compound  space group  case  experimental value  theory  remark  result
In4AlSb5  Imm2  -  -  GGA-PBEsol  -  cell parameter a 4.572 Å; b 22.80 Å; lattice parameter c 6.431 Å; calculated density 5.426 g/cm3; average nearest-neighbor distance 2.761 Å; smallest first-neighbour distance of aluminum 2.673 Å
WMoSe4  -  2D form  -  GGA-PBE  -  cell parameter a 3.319 Å; b 5.749 Å; average nearest-neighbor distance 2.543 Å; height difference Δz between the highest and lowest atoms 3.349 Å
NbOS  Cmmm  at 3 GPa  -  GGA-PBE  -  cell parameter a 6.741 Å; b 8.569 Å; lattice parameter c 3.190 Å; calculated density 5.082 g/cm3; average nearest-neighbor distance 2.180 Å; smallest first-neighbour distance of oxygen 2.043 Å
VOCl  -  sheet  -  GGA-PBEsol  -  cell parameter a 3.275 Å; b 3.832 Å; average nearest-neighbor distance 2.079 Å; height difference Δz between the highest and lowest atoms 4.967 Å; smallest first-neighbour distance of chlorine 2.339 Å; longest Cl–neighbour distance in the first coordination sphere 2.339 Å
GeSiO4  C2  -0.75% biaxial strain in the (001) plane  -  GGA-PBEsol  -  cell parameter a 8.844 Å; b 4.998 Å; lattice parameter c 8.452 Å; calculated density 2.929 g/cm3; average nearest-neighbor distance 1.687 Å; smallest first-neighbour distance of germanium 1.758 Å
Sr2RuNbO6  C2/m  -2% uniaxial strain along [010]  -  GGA-PBEsol  -  cell parameter a 9.731 Å; b 5.467 Å; lattice parameter c 5.676 Å; calculated density 6.299 g/cm3; average nearest-neighbor distance 2.096 Å; smallest first-neighbour distance of niobium 1.968 Å
Tb3Bi3V2O14  R-3m  -  -  PBE+U  -  cell parameter a 7.308 Å; lattice parameter c 19.63 Å
Re3Mn3In2C2  P4mm  -  -  GGA-PBEsol  not the ground state  cell parameter a 4.036 Å; lattice parameter c 7.994 Å; calculated density 12.46 g/cm3; average nearest-neighbor distance 2.139 Å
Cu3GaN  Pm-3m  at 5 GPa  -  r²SCAN  -  cell parameter a 3.893 Å; calculated density 7.722 g/cm3; average nearest-neighbor distance 2.108 Å; smallest first-neighbour distance of nitrogen 1.946 Å; longest N–neighbour distance in the first coordination sphere 1.946 Å; ΔV/V -3.392 %
HfVO4  Pc  -2% biaxial strain in the (001) plane  -  GGA-PBEsol  -  cell parameter a 4.792 Å; b 4.755 Å; lattice parameter c 5.380 Å; calculated density 7.996 g/cm3; average nearest-neighbor distance 1.880 Å; smallest first-neighbour distance of vanadium 1.802 Å
CoCuAl3  P3m1  -1% (11-20) biaxial strain  -  GGA-PBEsol  -  cell parameter a 4.015 Å; lattice parameter c 4.847 Å; calculated density 4.952 g/cm3; average nearest-neighbor distance 2.388 Å; smallest first-neighbour distance of aluminum 2.356 Å; longest Al–neighbour distance in the first coordination sphere 3.066 Å
Cu3In2AlO6  C2/m  +3% (001) biaxial strain  -  GGA-PBEsol  -  cell parameter a 11.90 Å; b 3.231 Å; lattice parameter c 9.094 Å; calculated density 5.885 g/cm3; average nearest-neighbor distance 1.920 Å; smallest first-neighbour distance of aluminum 1.905 Å
BWO (Bi2WO6)  Cmce  -  Bi2WO6 (Pca21): density 9.5 g/cm³  r²SCAN  -  cell parameter a 5.390 Å; b 16.77 Å; lattice parameter c 5.396 Å; calculated density 9.504 g/cm3; average nearest-neighbor distance 2.049 Å
Al4TeSeS2  P3m1  -  -  PBE+D3(BJ)  -  cell parameter a 3.726 Å; lattice parameter c 16.15 Å; calculated density 3.237 g/cm3; average nearest-neighbor distance 2.439 Å; smallest first-neighbour distance of sulfur 2.365 Å; longest S–neighbour distance in the first coordination sphere 2.367 Å
Sr3LaVO6  C2/c  -  -  PBE+U  -  cell parameter a 9.739 Å; b 9.917 Å; lattice parameter c 7.002 Å; lattice parameter β (conventional cell) 91.90 °
layered perovskite distrontium ruthenate  -  +0.8% (001) biaxial strain  unstrained Sr2RuO4 (K2NiF4 type, I4/mmm): a = 3.87, c = 12.74 Å, density 5.911 g/cm³  GGA-PBE  -  cell parameter a 3.912 Å; lattice parameter c 12.81 Å; calculated density 5.762 g/cm3; average nearest-neighbor distance 2.130 Å; smallest first-neighbour distance of strontium 2.438 Å; longest Sr–neighbour distance in the first coordination sphere 2.773 Å